{"formula": "PdAl", "sg": "Pm-3m", "case": "on the lattice of PdCu", "xc": "rSCAN", "mean density of states in a window of roughly ±0.2 eV centred on EF [states/eV per atom]": 0.287, "average Fermi velocity [10⁵ m/s]": 11.19}
{"formula": "HfZrAg2Cu2Al2", "sg": "P-4m2", "xc": "HSE12s", "mean density of states in a window of roughly ±0.2 eV centred on EF [states/eV per atom]": 0.306}
{"formula": "ScPt2Cd", "sg": "I-4m2", "xc": "BEEF-vdW", "atomic volume [Å^3/atom]": 17.8}
{"formula": "Cs2PdF3Cl", "sg": "Amm2", "xc": "mBEEF", "atomic volume [Å^3/atom]": 27.4}
{"formula": "Mg2Hg2SSe3", "sg": "P3m1", "xc": "HSE06", "remark": "without LO-TO splitting", "maximum zone-center phonon frequency (no LO-TO splitting) [cm-1]": 347}
{"formula": "Al3P2As", "sg": "P3m1", "xc": "PET-OMat-S (machine-learned potential)", "remark": "without LO-TO splitting", "maximum zone-center phonon frequency (no LO-TO splitting) [cm-1]": 427}
{"formula": "A15 Mo3Ir", "xc": "HSE06", "remark": "without LO-TO splitting", "maximum zone-center phonon frequency (no LO-TO splitting) [cm-1]": 213}
{"formula": "Mg2PtZn", "sg": "Fm-3m", "xc": "SCAN+rVV10", "formation energy from the elements [eV per atom]": -0.66}
{"formula": "ordered AlAs0.25Sb0.75", "sg": "Amm2", "xc": "r2SCAN", "me* [m₀]": 0.16}
{"formula": "Hf4In2CO", "sg": "P-3m1", "xc": "PBEsol", "mean density of states in a window of roughly ±0.2 eV centred on EF [states/eV per atom]": 0.469, "isotropic shear modulus μ (Hill approximation) [GPa]": 77.95, "isotropic Young's modulus in the Voigt–Reuss–Hill (VRH) scheme [GPa]": 197.7, "elastic tensor component C11 [GPa]": 250.1, "elastic tensor component C12 [GPa]": 75.03, "elastic tensor component C13 [GPa]": 99.40}
{"formula": "Hf4CoSi", "sg": "I422", "xc": "PBEsol", "formation energy from the elements [eV per atom]": -0.50}
{"formula": "Rh5PtAu2Zn4", "sg": "I4/mmm", "xc": "r2SCAN+SOC", "atomic volume [Å^3/atom]": 14.2}